Calculated properties

1. Mn2Ga6P [Cmm2, No. 35]: r2SCAN meta-GGA energy above competing phases 77 meV/atom, cohesive energy 3.16 eV/atom, states at Fermi level 0.26 per eV per atom
2. MgNi2Pd9Te2 [P4/mmm]: r2SCAN meta-GGA shear modulus 46 GPa, Young's modulus 125 GPa
3. MgMnTe2 [P3m1, No. 156]: r2SCAN+rVV10, by a search for non-collinear orders net moment with spins free to turn 0.00 μB per formula unit
4. MgNi3C [Pm-3m, No. 221]: r2SCAN meta-GGA (remark: the magnetic order is undecided) largest atomic moment 0.16 μB, magnetisation 0.12 T, size of the spin polarisation at Fermi level 65 %, lead of parallel spins over the best other order 1.3 meV per magnetic atom
5. BiGaZrO5 [Cc, No. 9]: r2SCAN+rVV10 energy of formation -2.45 eV per atom
6. Cs2Cd3S6 [C2/c, No. 15]: r2SCAN+rVV10 bulk modulus 24 GPa
7. Mo2CrB2 [P4/mbm]: DFT (PBEsol) volume 10.3 Å³ per atom
8. PbCuO2 [Imma, No. 74]: SCAN volume 14.1 Å³ per atom